DFT results

[DFT (LDA)] monoclinic PbSnSSe [Cm], Te-for-Se substitution (TeSe) (next to 2 Pb and 3 Sn), 1 in every 6 substituted (remark: doubtful: it includes the strain energy of another functional's geometry): energy of substitution = 0.55 eV
[rev-vdW-DF2] Bi2Si3O9 [P63/m], Ag substituting for Bi, 1 in 4 (remark: doubtful: it includes the strain energy of another functional's geometry): energy of substitution = 5.53 eV
[AM05] monoclinic Cd7S2Se3Te2 [Cm], Sb-for-Te substitution (SbTe) (site 2 of 2), 1 in every 6 substituted (remark: doubtful: it includes the strain energy of another functional's geometry): energy of substitution = 1.41 eV
[DFT (r2SCAN)] rock-salt ScS [Fm-3m], B substituting for S, 1 in 16 (remark: doubtful): energy of substitution = 2.16 eV
[r²SCAN+SOC] hexagonal dinickel germanide (Ni2Ge) [P63/mmc], Bi-for-Ge substitution (BiGe), 1 in every 12 substituted: energy of substitution = 2.45 eV
[DFT (PBEsol)] tetragonal magnesium lanthanum rhodium germanide MgLaRhGe2 [I-4m2], Sr-for-La substitution (SrLa), 1 in every 5 substituted: energy of substitution = 1.06 eV
[hybrid DFT (HSE06)] La2ScIr4Ga3 [C222], Y substituting for La, 1 in 6: energy of substitution = 0.01 eV
[DFT (PBEsol)] AuNiSb [F-43m], Pt substituting for Au, 1 in 8: energy of substitution = -0.20 eV
[hybrid DFT (HSE06)] rhombohedral magnesium lanthanum antimonide Mg8LaSb6 [R-3], As-for-Sb substitution (AsSb), 1 in every 12 substituted (remark: doubtful: it includes the strain energy of another functional's geometry): energy of substitution = -0.44 eV
[hybrid DFT (HSE06)] tetragonal strontium copper oxychloride (Sr2CuO2Cl2) [I4/mmm], S-for-Cl substitution (SCl), 1 in every 10 substituted: energy of substitution = 2.58 eV
[BEEF-vdW] LaAuZn2In [I-4m2], Pb substituting for In, 1 in 5 (remark: doubtful: it includes the strain energy of another functional's geometry): energy of substitution = 0.32 eV
[DFT (PBEsol)] tetragonal iridium indium oxide IrIn8O8 [I4/mmm], Ge-for-In substitution (GeIn) (site 2 of 2), 1 in every 16 substituted (remark: doubtful): energy of substitution = -0.76 eV
[PET-MAD-S 1.6 (machine-learned potential)] cubic Cu-Sn compound Cu7Sn [Fm-3m], Sb-for-Sn substitution (SbSn), 1 in every 4 substituted: energy of substitution = 0.22 eV
[DFT (r2SCAN)] CuAu-ordered copper aluminum disulfide, Zn-for-Cu substitution (ZnCu), 1 in every 16 substituted (remark: doubtful): energy of substitution = 1.27 eV
[MACE-MPA-0 (machine-learned potential)] AgCu2TiS4 [I-42m], Br substituting for S, 1 in 16: energy of substitution = -0.51 eV
[r²SCAN+rVV10] cubic titanium cobalt boride Ti2Co6B [Fm-3m], Ru-for-Co substitution (RuCo), 1 in every 24 substituted (remark: doubtful: it includes the strain energy of another functional's geometry): energy of substitution = -0.12 eV
[DFT (PBEsol)] TlInBr3 [R3], Pb substituting for In (site 2 of 2), 1 in 6: energy of substitution = 0.10 eV
[DFT (r2SCAN)] Ba3MoO6 [C2/m], Lu substituting for Ba (6-fold site), 1 in 12: energy of substitution = -2.55 eV
[DFT (PBEsol)] orthorhombic lanthanum zinc gallium germanide La2Zn3GaGe4 [C222], K-for-La substitution (KLa), 1 in every 6 substituted: energy of substitution = 1.54 eV
[hybrid DFT (HSE06)] monoclinic cobalt chromate (CoCrO4) [C2/c], Nb-for-Cr substitution (NbCr), 1 in every 6 substituted (remark: doubtful: the cell isn't fully relaxed): energy of substitution = -2.32 eV
[DFT (LDA)] orthorhombic silver selenate (Ag2SeO4) [Fddd], Li-for-Ag substitution (LiAg), 1 in every 8 substituted (remark: doubtful: it includes the strain energy of another functional's geometry): energy of substitution = -3.59 eV
[r²SCAN+D3(BJ)] hexagonal ruthenium boride Ru2B3 [P63/mmc], Ga-for-B substitution (GaB) (6-fold site), 1 in every 24 substituted: energy of substitution = 2.09 eV
[DFT (r2SCAN)] hexagonal Zr-Co-In compound Zr6CoIn2 [P-62m], Sc-for-Zr substitution (ScZr) (13-fold site), 1 in every 18 substituted: energy of substitution = -0.16 eV
[DFT (PBEsol)] tetragonal lanthanum scandium phosphide LaScP [I4/mmm], Mg-for-Sc substitution (MgSc), 1 in every 10 substituted: energy of substitution = 0.22 eV